{"compound": "polar orthorhombic Hf0.5Zr0.5O2 (space group 29) with cation-site Ho at 12.5% and compensating O vacancies on 3.12% of the O sublattice", "system": "stress-free, one quasi-random Hf14Zr14Ho4O62 cell, single domain, axis 1 the long one and 3 along the polarization as counted from fluorite", "method": "LDA", "remark": "not checked against measurements", "piezoelectric stress constant e31 [C/m²]": 0.54, "piezoelectric stress constant e32 [C/m²]": -1.06, "piezoelectric stress constant e15 [C/m²]": 0.30, "piezoelectric stress constant e24 [C/m²]": 0.93}
{"compound": "orthorhombic TiSi (titanium monosilicide)", "space_group": "Pnma", "system": "vacancy-assisted Ag migration, on Si's site, paired with a vacancy of Si, axes b < c < a", "method": "r2SCAN", "remark": "not checked against measurements; an upper bound; activation energies built on it missed their lab check", "E_m along [100] [eV]": 3.05, "E_m (3D), upper bound [eV]": 3.08, "energy of the highest solute–vacancy exchange transition state above the lowest-energy solute–vacancy pair [eV]": 2.51}
{"compound": "a-InGaZnO4 (cooling rate 3 K/ps)", "system": "O atom (bonded to 3 Ga; 3.31 Å from the defect) at an O vacancy (charge +2; the missing O was bonded to 1 In and 1 Ga; nearest metals In at 2.3 Å, Zn at 2.9 Å, Ga at 3.1 Å, In at 3.2 Å and In at 3.3 Å)", "method": "r2SCAN", "remark": "such values missed their lab check; a learned potential made the glass; includes a lasting rearrangement of the glass", "electric quadrupole coupling constant C_Q of the O-17 nucleus [MHz]": 4.37, "asymmetry η_Q of the quadrupole coupling tensor": 0.39}
{"compound": "silicon (001) (clean, 2x1 reconstruction)", "system": "band of the twist of SiH2 bonded to C and Si (mixed with the antisymmetric Si-C stretch of C bonded to four Si; one mode per cell) at the reacting site after the step Si2H6(g) → Si2H5* + H* (at the two atoms of one dimer (bare Si and bare C)), 2.4 nm² cell", "method": "PBEsol", "remark": "the product may have lower forms", "harm. freq. [1/cm]": 729}
{"compound": "monoclinic HfO2", "space_group": "P21/c", "system": "Co on Hf's site, charge -2, 3 unpaired electrons, no free-carrier scattering, 1e20 defects/cm³, averaged over directions", "method": "PBEsol (partly with r2SCAN force constants) + T-matrix and Boltzmann transport", "remark": "the same calculation in r2SCAN missed its lab check on dopants that give free carriers; the defect's scattering is probably a little low; leaves out scattering by the defect's spin or reorientation; the host's anharmonic force constants fit less well than usual", "phonon thermal conductivity at 300 K with mean free paths limited to 20 nm by boundary scattering [W/mK]": 4.77, "phonon thermal conductivity at 300 K with mean free paths limited to 100 nm by boundary scattering [W/mK]": 7.16, "phonon thermal conductivity at 300 K with mean free paths limited to 1000 nm by boundary scattering [W/mK]": 9.83}
{"compound": "cubic ordered Ga0.25Al0.75P", "space_group": "P-43m", "system": "Ru incorporated on the Ga sublattice, an ordered alloy", "method": "DD-RSH-CAM", "closest ruthenium–phosphorus distance, charge state -2 [Å]": 2.37, "Ru off-site displacement, q = -2 [Å]": 0.00}
{"compound": "Ca- and W-codoped o-HfO2 (Pca2₁), Ca at 3.12% and W at 3.12% of the cation sublattice", "system": "stress-free, one quasi-random Hf30CaWO64 cell, single domain, axis 1 the long one and 3 along the polarization as counted from fluorite", "method": "LDA", "remark": "not checked against measurements", "piezoelectric stress constant e33 [C/m²]": -1.46, "piezoelectric stress constant e31 [C/m²]": -1.45, "piezoelectric stress constant e32 [C/m²]": -1.36, "piezoelectric stress constant e15 [C/m²]": -0.17, "piezoelectric stress constant e24 [C/m²]": 0.71}
{"compound": "ZnO with 8.33% of anion sites occupied by S, in the layered hexagonal form held flat", "system": "stress-free, Zn48O44S4 cell", "method": "PBEsol", "remark": "not checked against measurements", "a [Å]": 3.442, "lattice constant c [Å]": 4.636}
{"compound": "a-InGaO (In:Ga = 1:1)", "system": "O atom (bonded to 2 In and 2 Ga at 1.92 to 2.17 Å), defect-free, quenched sample 6", "method": "HSE06 on r2SCAN geometries", "remark": "such values missed their lab check; a learned potential made the glass; the sign means little, as η is near 1", "electric quadrupole coupling constant C_Q of the O-17 nucleus [MHz]": -1.96}
{"compound": "4H-silicon carbide", "system": "complex of S incorporated on the C sublattice and Ga incorporated on the Si sublattice, in its lowest form at each charge", "method": "HSE06", "remark": "its two charges lie on unlike sites or axes; not checked against measurements", "transition level ε(1+/0) measured from the VBM [eV]": 2.90, "pressure coefficient of the (+1/0) transition level relative to the valence band maximum [meV/GPa]": 6, "pressure coefficient of the energy separation from the (+1/0) level up to the CBM [meV/GPa]": -3}
{"compound": "amorphous indium gallium zinc oxide (In:Ga:Zn = 3:2:1 in atomic ratio) with interstitial oxygen", "system": "at a site where it rests at charge 0 as a peroxide ion, with O bonded to Ga at 1.89 Å, Ga at 2.06 Å, and O bonded to Ga at 2.08 Å, In at 2.15 Å, In at 2.34 Å", "method": "DD-PBE0", "remark": "a learned potential made the glass; not checked against measurements, and a related check on crystals missed; a single hole may be bound too weakly; one site in one model", "defect correlation energy U_eff [eV]": -0.85}
{"compound": "freestanding rutile-type SnO2 (P42/mnm) nanosheet with (100) faces and a thickness of 6 cation layers", "system": "2×1 cell, with 3 HF taken up on each face per 30 Å² cell", "method": "r2SCAN+rVV10", "remark": "not checked against measurements", "mean cation Bader charge Q_B in cation layer 1 from the surface, averaged over the upper and lower faces [e]": 2.65, "mean cation Bader charge Q_B in cation layer 2 from the surface, averaged over the upper and lower faces [e]": 2.60, "mean cation Bader charge Q_B in cation layer 3 from the surface, averaged over the upper and lower faces [e]": 2.60}
{"compound": "H-Ge(110) surface with each top Ge atom singly terminated", "system": "etch step (*Ge)(*GeH)2GeBr + HBr(g) → (*Ge)(*GeH)GeBr2 + *GeH2 (HBr breaking the Ge-Ge chain bond), 1.36 nm² cell", "method": "rev-vdW-DF2//r2SCAN+rVV10", "remark": "not checked against measurements", "binding energy of the reactant to the surface (negative if bound) [eV]": -0.26, "reaction energy from separated reactants to product [eV]": 1.02}
{"compound": "GaN(0001), with NH2 on three in four of the top Ga atoms and NH3 on the rest", "system": "C atom (in C2H3O2, which has no bond to the surface; bonded to 2 O and C) of reacted acetic acid (split into C2H3O2 (with no bond to the surface) and H (on N)), coverage 0.95 per nm²", "method": "r2SCAN ΔSCF on r2SCAN+rVV10 geometries", "remark": "its lab check passed, but had no case like this; the slab has an unscreened polarization field; the slab's own field lowers the top's lines by roughly 0.2 eV against the substrate's; other products may be lower", "C 1s binding energy (referenced to the vacuum level of the adsorbate-free surface, calibrated to one measured line) [eV]": 291.80}
{"compound": "amorphous In-Ga-Zn oxide (In:Ga:Zn = 10:1:1)", "system": "H atom (neighbours In at 1.79 Å (which has 4 O); nearest O at 2.51 and 2.52 Å) at interstitial H (charge -1; as H on metal; nearest metals In at 1.8 Å, Ga at 2.3 Å, In at 2.9 Å, In at 2.9 Å and In at 3.7 Å)", "method": "HSE06 on r2SCAN geometries", "remark": "such values missed their lab check, which had only other elements; a learned potential made the glass; usually not the lowest form at this charge", "quadrupolar coupling C_Q(²H) [MHz]": 0.055, "asymmetry η_Q of the quadrupole coupling tensor": 0.12}
{"compound": "a-GaZnO (Ga:Zn = 2:1)", "system": "O atom (bonded to 3 Ga at 1.86 to 1.88 Å) (the 2nd highest in coupling of 3 such), defect-free, quenched sample 8", "method": "HSE06 on r2SCAN geometries", "remark": "such values missed their lab check; a learned potential made the glass", "electric quadrupole coupling constant C_Q of the O-17 nucleus [MHz]": 5.75}
{"compound": "fluorinated In2O3(111) surface of the bixbyite phase at a F coverage of 3.4 nm⁻²", "system": "reaction In* + 3 F* + 2 CH3OH(g) → In vacancy + InF(OCH3)2(g) + 2 HF(g) at a top In atom (originally bonded to 3 O and 3 F), 1.78 nm² cell", "method": "rev-vdW-DF2//r2SCAN+rVV10", "remark": "r2SCAN+rVV10 missed its lab check on which materials etch", "overall reaction energy per removed atom [eV]": 6.07}
{"compound": "(111) surface of iridium with 25% of its fcc hollows occupied by oxygen in a 2×2 superstructure", "system": "Cl atom (in Cl3MoO; bonded to Mo, and to Ir of the surface) of reacted MoOCl4 (split into Cl3MoO (on Ir and O) and Cl (on Ir)), coverage 0.98 per nm²", "method": "r2SCAN ΔSCF on r2SCAN+rVV10 geometries", "remark": "its lab check passed, but had no case like this; other products may be lower", "E_B(Cl 2p3/2) (E_F = 0, calibrated to one experimental line) [eV]": 198.06}
{"compound": "nonpolar orthorhombic Pbcn HfO2 co-doped with 12.5% Gd on the cation sublattice and 6.25% F on the anion sublattice", "system": "stress-free, one quasi-random Hf28Gd4O60F4 cell", "method": "HSE06 on r2SCAN+rVV10 geometries", "remark": "not checked against measurements", "total energy relative to the ferroelectric orthorhombic phase (Pca21) [meV per formula unit]": 19.2}
{"compound": "alpha-Al2O3", "space_group": "R-3c", "system": "N on O's site next to interstitial Cu, charge +3, spin 3/2, about C1 symmetry, nucleus: Al with 5 O at 1.78 to 2.03 Å, 1 N at 1.99 Å and 1 Cu at 2.28 Å, 1.99 Å from the atom with the most spin", "method": "DD-PBE0 on HSE06 geometries", "remark": "the isotropic part lacks core polarization", "²⁷Al isotropic hyperfine coupling constant [MHz]": -10.5, "²⁷Al dipolar hyperfine coupling b (A_∥ = a_iso + 2b) [MHz]": 1.06}
{"compound": "Si-Si bond cleavage in Si(OH)3-SiH2F (a cluster model of silicon) by F⁻ in aqueous solution", "system": "3 further explicit waters, etchant at 1 mol/L, associative path", "method": "ωB97M-V/C-PCM//B3LYP-D4", "remark": "this method missed its lab check; the change with temperature is unreliable", "decadic logarithm of the Eyring–Polanyi rate per bond in s⁻¹ at 80 °C with etchant at 1 mol dm⁻³": 5.8}
{"compound": "gaseous Ta(C8H16N2)(C5Me5)(NHtBu) (C8H16N2 has SMILES C=C([N-]C(C)C)[N-]C(C)C)", "system": "from the crystal with space group P21/c, 4 formula units per primitive cell", "method": "r2SCAN on an unrelaxed geometry taken from a crystal", "energy difference E(S = 3/2) minus E(S = 1/2) [kJ mol⁻¹]": 297}
{"compound": "thermal ALD of ZrAl3 on Al-terminated D023-ZrAl3(110) from Zr(N(CH3)2)3Cp, then Al(CH3)2Cl, then H2", "system": "doses: 10 Pa for 2 s then 100 Pa for 10 s then 100 Pa for 10 s, with 5 s purges", "method": "a mean-field microkinetic model on rev-vdW-DF2 (worse than guessing on published processes)", "remark": "this model missed its lab check; the model has no sink for the precursor's carbon, so any that stays limits growth; etching, with solid ZrC favoured; that may be false, as this functional puts deposition too far uphill; etching may be this functional's error", "net growth per cycle (GPC) of Al at 400 °C [atoms/nm²]": -1.2, "net growth per cycle (GPC) of Zr at 400 °C [atoms/nm²]": -0.40}
{"compound": "P on the Si site at the Σ9 (221)[1-10] symmetric tilt GB in CaF₂-type CoSi2", "system": "2.36 solute atoms per nm²", "method": "r2SCAN + Landauer transport", "remark": "this method missed its lab check on pure metals' clean boundaries; may not be converged", "Δγ_GB (specific resistance change from the clean GB) [fΩ m²]": -0.11, "specific resistance [fΩ m²]": 1.87, "mean reflection coefficient for electrons [%]": 60.3, "G/A (Landauer) [×10¹⁵ S/m²]": 0.3223}
{"compound": "a-InZnO (In:Zn = 1:3)", "system": "Zn atom (bonded to 5 O at 1.94 to 2.43 Å), defect-free, quenched sample 7", "method": "r2SCAN", "remark": "such values missed their lab check; a learned potential made the glass", "electric quadrupole interaction constant C_Q(⁶⁷Zn) [MHz]": 27.2, "asymmetry η_Q of the quadrupole coupling tensor": 0.65}
{"compound": "near-interface Si_C centre for SiO2 on the polar faces of 4H-SiC, interface model 3", "system": "0.5 Å into the 4H-SiC from interface 2, the C face, (000-1), of 4H-SiC against SiO2, at a site bonded to 4 Si", "method": "r2SCAN", "remark": "one site in one model; shallow levels aren't counted; includes a wider rearrangement of the stack", "thermodynamically stable charge state with E_F at the 4H-SiC valence band maximum [e]": 1, "most stable charge state when E_F lies at the CBM of 4H-SiC [e]": 0.00}
{"compound": "Mn-doped rocksalt ZnO with 16.7% of the cation sites substituted", "system": "stress-free, one quasi-random Zn40Mn8O48 cell", "method": "r2SCAN", "remark": "the same calculation in r2SCAN+rVV10 missed its lab check; a structure has almost no gap, so the k-mesh may be too coarse", "E − E_wz [meV per formula unit]": 170.4}
{"compound": "zircon-type ZrSiO4", "system": "complex of an O monovacancy and La incorporated on the Zr sublattice, charge -2, spin 1/2, about Cs symmetry, nucleus: Si with 3 O at 1.69 to 1.72 Å, 3.03 Å from the atom with the most spin", "method": "HSE06", "remark": "the isotropic part lacks core polarization", "weakest principal silicon-29 hyperfine coupling [MHz]": -109, "median-magnitude eigenvalue of A(²⁹Si) [MHz]": -118, "²⁹Si A-tensor eigenvalue of greatest magnitude [MHz]": -141}
{"compound": "polar o-phase (Pca21) ZrO2 (010) film with 6 layers of metal ions and vacuum on both sides", "system": "polar axis c, with 2 HF taken up on each face per 27 Å² cell", "method": "HSE06 on r2SCAN+rVV10 geometries", "remark": "not checked against measurements; sensitive to the arrangement of H; the k-mesh can miss a band edge", "two-surface average ionization energy (IE) [eV]": 8.81, "electron affinity averaged over both surfaces [eV]": 3.17}
{"compound": "1T-ZrS2 monolayer, free-standing, with adjacent upper-face and lower-face S vacancies at minimum separation and one Ti atom", "method": "RPBE on r2SCAN+rVV10 geometries", "remark": "the same calculation in r2SCAN+rVV10 missed its lab check; includes a lasting relaxation of the sheet; the empty opening is metastable", "saddle-point energy for permeation relative to the free atom [eV]": -3.41, "energy of the penetration transition state referenced to the adatom on the pristine sheet [eV]": 1.19}
{"compound": "zircon-type hafnium orthosilicate", "system": "complex of Ti incorporated on the Hf sublattice and Al incorporated on the Si sublattice, charge +1, spin 1, about C1 symmetry, nucleus: Hf with 8 O at 2.05 to 2.29 Å, 2.2 Å from the atom with the most spin", "method": "r2SCAN on HSE06 geometries", "remark": "hardly checked against measurements for such a metal; the isotropic part lacks core polarization", "A_iso(¹⁷⁷Hf) [MHz]": -6.63, "¹⁷⁷Hf anisotropic hyperfine parameter b (A∥ = a + 2b) [MHz]": -0.33}
{"compound": "N replacing O near the interface of an amorphous Al2O3 layer on amorphous InGaZnO4", "system": "0.2 Å into the amorphous InGaZnO4 from interface 1", "method": "HSE06", "remark": "one site in one model; shallow levels aren't counted; includes a wider rearrangement of the stack; its depth differs with its charge", "stable defect charge at E_F − E_V = 0, with E_V that of a-InGaZnO4 [e]": 7}